Simulation summary

Me-amd loss from adsorbed Al(Me-amd)(C₂H₅) on Al-terminated NiAl(100), giving adsorbed Al(C₂H₅) and adsorbed Me-amd, Me-amd: N,N'-dimethylacetamidinate by rev-vdW-DF2 (remark: this method puts whole depositions too far uphill) → reaction energy (each species adsorbed separately) -0.11 eV
the reaction CH3C(O)2CHC(CH3)O* → CH3C(O)2CHC(CH2)O* + H* on Rh(100) by r²SCAN+rVV10//rev-vdW-DF2 (remark: not checked against measurements) → reaction energy (each species adsorbed separately) -0.64 eV
HfNF₃(ads) → HfNF₂(ads) + F(ads) on HfN(100) with mixed Hf/N termination by optB88-vdW//rev-vdW-DF2 (remark: this method puts whole depositions too far uphill) → reaction energy (each species adsorbed separately) 0.60 eV
reaction Al(MeCp)Cl2* → AlCl2* + (MeCp)* on Al-terminated D023-ZrAl3(110) by rev-vdW-DF2 (remark: this method puts whole depositions too far uphill) → reaction energy (each species adsorbed separately) 0.18 eV
CHCHCHC* + C2* formation from CCHCHCHCC* on the (210) plane of TiSi with a terminating Si layer (unit cell edges b < c < a) by rev-vdW-DF2 (remark: not checked against measurements) → reaction energy (each species adsorbed separately) 0.07 eV
reaction MoOCl₄* + SiI₃* → MoOCl₃* + SiClI₃* on Si-terminated hexagonal MoSi₂(10-11) by rev-vdW-DF2 (remark: this method puts whole depositions too far uphill; the surface itself rearranges; an adsorbate has partly split) → reaction energy (each species adsorbed separately) 0.62 eV
dissociation of adsorbed CNH₂ into CNH* and H* on Al-terminated Ni₂Al₃(10-11) by rev-vdW-DF2 (remark: not checked against measurements) → reaction energy (each species adsorbed separately) 0.00 eV
*PtHF₅ + *H → *PtF₅ + *H₂ on Pt(111) by optB88-vdW//rev-vdW-DF2 (remark: this method puts whole depositions too far uphill) → reaction energy (each species adsorbed separately) 0.58 eV